{"formula": "LiLaO2", "sg": "I41/amd", "xc": "r²SCAN", "crystallographic density D_x [g/cc]": 4.64, "energy relative to competing phases [meV atom⁻¹]": 143, "cohesive energy [eV per atom]": 5.70}
{"formula": "Cd₁₃Sb₁₀", "sg": "P1", "xc": "r2SCAN+rVV10", "atomic volume [Å3/atom]": 28.2}
{"formula": "Mo₂Rb₃NBr₆", "sg": "I4/mmm", "xc": "r2SCAN+U+rVV10", "crystallographic density D_x [g/cc]": 4.07, "energy relative to competing phases [meV atom⁻¹]": 167, "DOS(E_F) [per eV per atom]": 0.06}
{"formula": "InTm₃", "sg": "Pm3̄m", "xc": "r²SCAN", "remark": "4f moments left out", "largest atom-resolved magnetic moment [μB]": 0.32, "magnetization [T]": 0.16, "modulus of the electron spin polarization P(E_F) [%]": 48, "FM stabilisation energy against the most favourable competing order [meV per magnetic atom]": 10}
{"formula": "GdNaSiS₄", "sg": "Pnma", "xc": "r²SCAN", "remark": "the magnetic order is undecided", "largest atom-resolved magnetic moment [μB]": 6.96, "magnetization [T]": 0.48, "FM stabilisation energy against the most favourable competing order [meV per magnetic atom]": 0.0}
{"formula": "W5CoC6", "sg": "P-62m", "case": "no spin", "xc": "r²SCAN", "crystallographic density D_x [g/cc]": 14.38, "cohesive energy [eV per atom]": 7.42, "DOS(E_F) [per eV per atom]": 0.482}
{"formula": "AgNaS", "sg": "Fddd", "xc": "r²SCAN", "crystallographic density D_x [g/cc]": 3.90, "energy relative to competing phases [meV atom⁻¹]": -5, "cohesive energy [eV per atom]": 3.05}
{"formula": "Lu₂BaO₄", "sg": "Fd3̄m", "xc": "r²SCAN", "atomic volume [Å3/atom]": 16.7}
{"formula": "RuCrBaH₆", "sg": "Cc", "case": "transition: Néel", "xc": "r2SCAN linear response, mean field", "Néel temperature in the mean-field approximation (linear response) [K]": 136}
{"formula": "TlLuMg3S5", "sg": "R3m", "xc": "r2SCAN+rVV10", "calculated lowest direct bandgap [eV]": 3.29}
{"formula": "CsCl-type GaIr", "xc": "GGA-PBE", "crystallographic density D_x [g/cc]": 15.23, "energy relative to competing phases [meV atom⁻¹]": 4, "cohesive energy [eV per atom]": 5.34, "DOS(E_F) [per eV per atom]": 0.29}
{"formula": "TlI", "sg": "I4/m", "xc": "HSE06", "calculated energy band gap [eV]": 2.26, "measured": "TlI (Cmcm): band gap 2.8 eV"}
{"formula": "CoLiCl₃", "sg": "R3c", "xc": "r²SCAN", "heat of formation [eV per atom]": -1.40}
{"formula": "Fe6Ga3As", "sg": "P-6m2", "xc": "r²SCAN", "atomic volume [Å3/atom]": 14.1}
{"formula": "SnAc₃LiS₇", "sg": "P6₃", "xc": "r2SCANh", "calculated lowest direct bandgap [eV]": 3.43, "bandgap calculated with spin–orbit coupling (SOC) [eV]": 3.22, "crystallographic density D_x [g/cc]": 5.64, "energy relative to competing phases [meV atom⁻¹]": -44}
{"formula": "FeO", "sg": "C2/c", "xc": "r2SCAN+U", "calculated lowest direct bandgap [eV]": 2.15}
{"formula": "MnTi6TeO16", "sg": "Cmm2", "xc": "r2SCAN+U", "net magnetization [μ_B/atom]": 0.00}
{"formula": "LiMnGe2O6", "sg": "C2/c", "xc": "r²SCAN", "heat of formation [eV per atom]": -1.96}
{"formula": "HfVSi", "sg": "P4/nmm", "xc": "r²SCAN", "atomic volume [Å3/atom]": 15.8}
{"formula": "RuOF₂", "sg": "Pm", "xc": "r2SCAN+rVV10", "heat of formation [eV per atom]": -1.66}
{"formula": "CaCu3Co4O12", "sg": "Im-3", "case": "element: Cu", "xc": "PBEsol, harmonic", "PBEsol rms displacement of Cu along one axis at 298 K [Å]": 0.059}
{"formula": "SnNiCa", "sg": "P2₁3", "xc": "r²SCAN", "net magnetization [μ_B/atom]": 0.00}
{"formula": "BiBa₂O₃I", "sg": "R3̄", "xc": "r2SCAN+rVV10", "atomic volume [Å3/atom]": 32.2}
{"formula": "Tl₄AuKSe₂", "sg": "I4/mcm", "xc": "HSE06", "calculated energy band gap [eV]": 0.13}
{"formula": "Fe₂Co₂Li₃O₈", "sg": "C2/m", "xc": "r2SCAN+U", "heat of formation [eV per atom]": -1.62}
{"formula": "CrFeO₄", "sg": "I4₁md", "xc": "r2SCAN+U", "crystallographic density D_x [g/cc]": 4.92, "DOS(E_F) [per eV per atom]": 0.214}
{"formula": "IrK₄O₅", "sg": "P1̄", "xc": "r²SCAN", "largest atom-resolved magnetic moment [μB]": 1.08, "magnetization [T]": 0.00, "FM stabilisation energy against the most favourable competing order [meV per magnetic atom]": -37}
{"formula": "Bi₂O₃", "sg": "Cmc2₁", "xc": "GGA-PBE", "crystallographic density D_x [g/cc]": 9.09, "energy relative to competing phases [meV atom⁻¹]": 98, "cohesive energy [eV per atom]": 3.98, "measured": "Bi2O3 (P21/c): cohesive energy 1735.6 kJ/mol (298 K, standard enthalpy of atomisation); Bi2O3 (bismite, P21/c): density 9 g/cm³"}
{"formula": "IrMnSrO₆", "sg": "P312", "xc": "r2SCAN+U", "largest atom-resolved magnetic moment [μB]": 2.58, "magnetization [T]": 0.00, "FM stabilisation energy against the most favourable competing order [meV per magnetic atom]": -115.8}
{"formula": "Lu₄AsP₃", "sg": "R3̄m", "xc": "r²SCAN", "crystallographic density D_x [g/cc]": 8.39, "energy relative to competing phases [meV atom⁻¹]": 3, "cohesive energy [eV per atom]": 5.56, "DOS(E_F) [per eV per atom]": 0.09}
{"formula": "Pb₃CdZr₅", "sg": "P6₃/mcm", "xc": "r²SCAN", "calculated energy band gap [eV]": 0.00}
{"formula": "Ba3V2O5I2", "sg": "I4/mmm", "xc": "r2SCAN+rVV10", "net magnetization [μ_B/atom]": 0.00}